Computed values

## Ba3Pd3Sn2 (Pnma)
DFT (r2SCAN) results
Vzz(Sn): -8.16 ×10²¹ V/m²
ηQ(Sn): 0.69

## Ga-1212 (Sr2PrCu2GaO7)
r2SCAN+U results
Vzz(Sr): -3.25 ×10²¹ V/m²
ηQ(Sr): 0.76
unsigned quadrupole coupling constant (QCC) of Sr: 24.0 MHz
highest Sr NQR frequency: 3.80 MHz
Vzz(Cu): -11.7 ×10²¹ V/m²
ηQ(Cu): 0.04

## LaCoAl (Pbcm)
DFT (r2SCAN) results
Vzz(La): -12.3 ×10²¹ V/m²
ηQ(La): 0.47
unsigned quadrupole coupling constant (QCC) of La: 61.3 MHz
highest La NQR frequency: 12.8 MHz
Vzz(Co): 3.15 ×10²¹ V/m²
ηQ(Co): 0.27

## Ba2ReO5 (Pnma)
DFT (r2SCAN) results
Vzz(Re): -5.13 ×10²¹ V/m²
ηQ(Re): 0.25
unsigned quadrupole coupling constant (QCC) of Re: 241 MHz
highest Re NQR frequency: 71.3 MHz

## Pd8Al2Ge (C2/m)
DFT (r2SCAN) results
Vzz(Al): 0.51 ×10²¹ V/m²
ηQ(Al): 0.45
unsigned quadrupole coupling constant (QCC) of Al: 1.80 MHz
highest Al NQR frequency: 0.521 MHz
Vzz(Ge): -3.47 ×10²¹ V/m²
ηQ(Ge): 0.40

## AgSbTe (C2/m)
r2SCAN+rVV10 results
Vzz(Te): 32.8 ×10²¹ V/m²
ηQ(Te): 0.47

## TiNb5 (Cmmm)
DFT (r2SCAN) results
Vzz(Ti): 0.72 ×10²¹ V/m²
ηQ(Ti): 0.76
unsigned quadrupole coupling constant (QCC) of Ti: 4.31 MHz
highest Ti NQR frequency: 0.866 MHz

## Cu3InTiSe4 (P21/m)
DFT (r2SCAN) results
Vzz(In): -4.55 ×10²¹ V/m²
ηQ(In): 0.38
unsigned quadrupole coupling constant (QCC) of In: 84.9 MHz
highest In NQR frequency: 14.0 MHz
Vzz(Ti): -1.11 ×10²¹ V/m²
ηQ(Ti): 0.06

## Cr2MnAl (P4mm)
DFT (r2SCAN) results
Vzz(Mn): -2.44 ×10²¹ V/m²
ηQ(Mn): 0.00
unsigned quadrupole coupling constant (QCC) of Mn: 19.5 MHz
highest Mn NQR frequency: 5.84 MHz
Vzz(Al): -0.60 ×10²¹ V/m²
ηQ(Al): 0.00

## CaHfWO6 (P-31c)
DFT (r2SCAN) results
Vzz(Ca): 0.07 ×10²¹ V/m²
ηQ(Ca): 0.00
unsigned quadrupole coupling constant (QCC) of Ca: 0.069 MHz
highest Ca NQR frequency: 0.015 MHz
Vzz(Hf): 12.5 ×10²¹ V/m²
ηQ(Hf): 0.00

## FrReO4 (I41/a)
DFT (r2SCAN) results
Vzz(O): 2.58 ×10²¹ V/m²
ηQ(O): 0.06
unsigned quadrupole coupling constant (QCC) of O: 1.59 MHz
highest O NQR frequency: 0.478 MHz

## Ca3InP3 (Pnma)
DFT (r2SCAN) results
Vzz(In): -2.28 ×10²¹ V/m²
ηQ(In): 0.60
unsigned quadrupole coupling constant (QCC) of In: 42.6 MHz
highest In NQR frequency: 6.89 MHz

## Ti3RhPtIn3 (P-6)
DFT (r2SCAN) results
Vzz(Ti): 4.51 ×10²¹ V/m²
ηQ(Ti): 0.17
unsigned quadrupole coupling constant (QCC) of Ti: 26.9 MHz
highest Ti NQR frequency: 5.75 MHz
Vzz(Rh): 6.12 ×10²¹ V/m²
ηQ(Rh): 0.83

## ordered Sr0.5Ca0.5Ir2 (F-43m)
DFT (r2SCAN) results
Vzz(Sr): 0.00 ×10²¹ V/m²
Vzz(Ca): 0.00 ×10²¹ V/m²

## AgPdCrO4 (Imma)
r2SCAN+U results
Vzz(Ag): -3.10 ×10²¹ V/m²
ηQ(Ag): 0.00
Vzz(Cr): -3.28 ×10²¹ V/m²
ηQ(Cr): 0.87
unsigned quadrupole coupling constant (QCC) of Cr: 11.9 MHz
highest Cr NQR frequency: 6.66 MHz

## AgPdF6 (P-1)
DFT (r2SCAN) results
Vzz(Ag): -22.9 ×10²¹ V/m²
ηQ(Ag): 0.30

## ordered Mg0.5Hg0.25Cd0.25Se (I-42m)
r2SCAN+rVV10 results
Vzz(Mg): 0.32 ×10²¹ V/m²
ηQ(Mg): 0.00
unsigned quadrupole coupling constant (QCC) of Mg: 1.53 MHz
highest Mg NQR frequency: 0.459 MHz
Vzz(Cd): -1.39 ×10²¹ V/m²
ηQ(Cd): 0.00

## Fe3GaAl2 (Pmmm)
DFT (r2SCAN) results
Vzz(Ga): -4.28 ×10²¹ V/m²
ηQ(Ga): 0.59
unsigned quadrupole coupling constant (QCC) of Ga: 17.7 MHz
highest Ga NQR frequency: 9.35 MHz
Vzz(Al): -1.17 ×10²¹ V/m²
ηQ(Al): 0.36

## LaMg2H7 (P41212)
DFT (r2SCAN) results
Vzz(La): 4.54 ×10²¹ V/m²
ηQ(La): 0.63
unsigned quadrupole coupling constant (QCC) of La: 22.6 MHz
highest La NQR frequency: 4.65 MHz
Vzz(Mg): -0.50 ×10²¹ V/m²
ηQ(Mg): 0.76

## BaTlBi (P3m1)
r2SCAN+rVV10 results
Vzz(Bi): -12.7 ×10²¹ V/m²
ηQ(Bi): 0.00
unsigned quadrupole coupling constant (QCC) of Bi: 129 MHz
highest Bi NQR frequency: 21.6 MHz

## YFe5 (F-43m)
DFT (r2SCAN) results
Vzz(Y): 0.00 ×10²¹ V/m²

## Ba6Re2ON6 (R-3)
DFT (r2SCAN) results
Vzz(N): 5.98 ×10²¹ V/m²
ηQ(N): 0.40
unsigned quadrupole coupling constant (QCC) of N: 2.96 MHz
highest N NQR frequency: 2.51 MHz

## U3Cu3Sb4 (I-43d)
DFT (r2SCAN) results
Vzz(Cu): -0.47 ×10²¹ V/m²
ηQ(Cu): 0.37
unsigned quadrupole coupling constant (QCC) of Cu: 2.52 MHz
highest Cu NQR frequency: 1.29 MHz
Vzz(Sb): -17.1 ×10²¹ V/m²
ηQ(Sb): 0.21

## C4H6FO6Tb (C2/m)
r2SCAN+rVV10 results
Vzz(F): 2.44 ×10²¹ V/m²
ηQ(F): 0.25

## K2NaCrF6 (Fm-3m)
r2SCAN+U results
Vzz(K): 0.00 ×10²¹ V/m²
Vzz(Na): 0.00 ×10²¹ V/m²
Vzz(Cr): 0.00 ×10²¹ V/m²
Vzz(F): 7.27 ×10²¹ V/m²
ηQ(F): 0.00

## C12H24CdN10O10 (P-1)
r2SCAN+rVV10 results
Vzz(Cd): 4.86 ×10²¹ V/m²
ηQ(Cd): 0.71

## Fe(OH)Br (C2/m)
r2SCAN+U+rVV10 results
Vzz(H): 4.15 ×10²¹ V/m²
ηQ(H): 0.02
unsigned quadrupole coupling constant (QCC) of H: 0.287 MHz
highest H NQR frequency: 0.216 MHz
Vzz(Br): -3.54 ×10²¹ V/m²
ηQ(Br): 0.48

## RbMnHP3O10 (C2)
r2SCAN+U results
Vzz(Rb): 3.71 ×10²¹ V/m²
ηQ(Rb): 0.24
unsigned quadrupole coupling constant (QCC) of Rb: 12.0 MHz
highest Rb NQR frequency: 6.04 MHz

## KLi2AcI6 (R3)
r2SCAN+rVV10 results
Vzz(K): 0.79 ×10²¹ V/m²
ηQ(K): 0.00
unsigned quadrupole coupling constant (QCC) of K: 1.16 MHz
highest K NQR frequency: 0.579 MHz
Vzz(Ac): 8.56 ×10²¹ V/m²
ηQ(Ac): 0.00

## Ag4AuGa (Amm2)
DFT (r2SCAN) results
Vzz(Ga): 2.15 ×10²¹ V/m²
ηQ(Ga): 0.25
unsigned quadrupole coupling constant (QCC) of Ga: 8.88 MHz
highest Ga NQR frequency: 4.49 MHz

## FeZr6Cl14 (Cmce)
r2SCAN+rVV10 results
Vzz(Fe): -0.40 ×10²¹ V/m²
ηQ(Fe): 0.87

## Cs2Pd3ScF12 (R-3m)
DFT (r2SCAN) results
Vzz(Cs): -1.15 ×10²¹ V/m²
ηQ(Cs): 0.00
unsigned quadrupole coupling constant (QCC) of Cs: 0.095 MHz
highest Cs NQR frequency: 0.020 MHz
Vzz(Sc): 1.11 ×10²¹ V/m²
ηQ(Sc): 0.00